Calculations on ZnNi2IrO6 (R3) with r2SCAN+U yield an electrons per atom (filled shells, O 2p) of 5.0 and a band centre from the valence band top (filled shells, O 2p) of -3.76 eV.